First-principles data

We ran r2SCAN+rVV10 on silver bismuth selenide (AgBiSe2) (space group Pnma) and found that its E_form is -0.29 eV/atom. Experimentally, AgBiSe2 (P-3m1) has a formation enthalpy of -0.244 eV/atom (298 K, EMF).
We ran r2SCAN+rVV10 on LiAgZnSnTe4 (space group I-4) and found that its E_form is -0.44 eV/atom.
We ran r²SCAN on NaTi9Ta3C8O6 (space group P31m) and found that its E_form is -1.70 eV/atom.
When hafnium tin carbide (Hf3Sn2C2) (space group P-3m1) is calculated with PBEsol, the E_form is -0.76 eV/atom.